First-principles data

[MACE-MPA-0+D3(BJ) (machine-learned potential)] CuPt-type In0.5Ga0.5As, Hg substitutional on In, 1 in every 7 substituted: substitution energy = 0.73 eV
[PET-MAD-S 1.6 (machine-learned potential)] GeSb2Te4 [R-3m], Li substitutional on Ge, 1 in every 4 substituted: substitution energy = -1.49 eV
[r²SCAN] rutile HfO2, C substitutional on O, 1 in every 16 substituted (remark: doubtful: it includes the strain energy of another functional's geometry): substitution energy = 9.49 eV
[rVV10] In3Te4 [R-3m], Se substitutional on Te (3-fold site), 1 in every 16 substituted: substitution energy = -0.30 eV
[MACE-MPA-0 (machine-learned potential)] beta-Li3PO4 [Pmn21], As substitutional on P, 1 in every 4 substituted: substitution energy = 3.89 eV
[GGA-PBE] HfZrGe2O8 [I-4], Al substituting for Ge (site 2 of 2), 1 in 4: substitution energy = -1.34 eV
[BLYP] AuBe5-type HfNi5, Pt substitutional on Ni (6-fold site), 1 in every 20 substituted (remark: doubtful: it includes the strain energy of another functional's geometry): substitution energy = -0.37 eV
[PBE+D3(BJ)] ordered SnS0.5Se1.5 [P2/m], P substitutional on S, 1 in every 4 substituted (remark: doubtful): substitution energy = 1.88 eV